DFT-r2SCAN gives ScBeGe (I4_1md) a formation energy from the elements of -0.63 eV atom⁻¹. r2SCAN+rVV10 predicts that PbPtF6 (R-3) has a shear modulus G of 31 GPa and a modulus of elasticity of 79 GPa. DFT-r2SCAN gives Fe7RhH (Cm) a largest atomic magnetic moment of 3.00 μ_B, a magnetisation μ_0M of 2.31 T, a magnitude of the spin polarisation of the Fermi-level density of states of 10 % and a lowest energy among non-FM spin configurations, referenced to FM of 151 meV per magnetic atom. DFT-r2SCAN predicts that palladium(II) metaarsenate (P-31m) has a density of 6.15 g/cm3 and a formation energy ΔE_cp relative to the most competing phases of -22 meV/atom.